When orthorhombic carbon (space group Immm, no. 71) is calculated with r2SCAN+rVV10, the G is 36 GPa and the E is 86 GPa. Measurements on C (diamond, Fd-3m) find a shear modulus of 520 GPa and a Young's modulus of 1140 GPa. We ran r2SCAN on tetragonal ScHf2Sb (space group I-4, no. 82) and found that its G is 52 GPa and its E is 133 GPa. When Y3In4 (space group R-3) is calculated with r2SCAN, the G is 21 GPa and the E is 56 GPa. We ran r2SCAN on hexagonal CsTlO2 (space group P63/mmc, no. 194) and found that its G is 22 GPa and its E is 60 GPa. When tetragonal HfAg3 (space group P4/nmm, no. 129) is calculated with r2SCAN, the G is 32 GPa and the E is 88 GPa. We ran r2SCAN+rVV10 on MgCd3Te4 (space group P-43m) and found that its G is 13 GPa and its E is 36 GPa. We ran r2SCAN on orthorhombic BaHo2O4 (space group Pnma, no. 62) and found that its G is 67 GPa and its E is 171 GPa. We ran r2SCAN+rVV10 on tetragonal Ag4HfTe4 (space group I-42m, no. 121) and found that its G is 14 GPa and its E is 37 GPa. When cubic MgHfF6 (space group Fm-3m, no. 225) is calculated with r2SCAN, the G is 41 GPa and the E is 105 GPa. We ran r2SCAN+U on rhombohedral CuNbO3 (space group R3c, no. 161) and found that its G is 42 GPa and its E is 115 GPa. We ran r2SCAN on B2 PtAl and found that its G is 38 GPa and its E is 107 GPa. We ran r2SCAN on monoclinic MnAl2Si (space group P21/c, no. 14) and found that its G is 85 GPa and its E is 209 GPa. We ran r2SCAN on BaInSn (space group P3m1) and found that its G is 25 GPa and its E is 61 GPa. When tetragonal MgHgSn2P4 (space group I-4, no. 82) is calculated with r2SCAN, the G is 31 GPa and the E is 79 GPa. When hexagonal CoIr (space group P-6m2, no. 187) is calculated with r2SCAN, the G is 147 GPa and the E is 376 GPa. We ran r2SCAN on Sc6Zr2O (space group P-3m1) and found that its G is 41 GPa and its E is 105 GPa. When Lu6PtBi2 (space group P-62m) is calculated with r2SCAN, the G is 37 GPa and the E is 95 GPa. We ran r2SCAN+D4 on rhombohedral terbium monobromide (space group R-3m, no. 166) and found that its G is 14 GPa and its E is 36 GPa. When orthorhombic LaAg4Ga2 (space group Cmmm, no. 65) is calculated with PBEsol, the G is 31 GPa and the E is 85 GPa. We ran r2SCAN on orthorhombic PbNb8O14 (space group Pbam, no. 55) and found that its G is 103 GPa and its E is 263 GPa. We ran r2SCAN on monoclinic SrZnB2O5 (space group C2, no. 5) and found that its G is 31 GPa and its E is 81 GPa. When rutile tin dioxide is calculated with r2SCAN, the G is 99 GPa and the E is 256 GPa. Experiment gives SnO2 (P42/mnm) a shear modulus of 101.8 GPa (cassiterite (rutile structure), 298 K, isotropic average) and a Young's modulus of 263 GPa (298 K). When tetragonal Mg30FeGeO32 (space group P4/mmm, no. 123) is calculated with r2SCAN+U, the G is 124 GPa and the E is 297 GPa. When cubic Ra2Ge (space group Fm-3m, no. 225) is calculated with r2SCAN, the G is 11 GPa and the E is 28 GPa.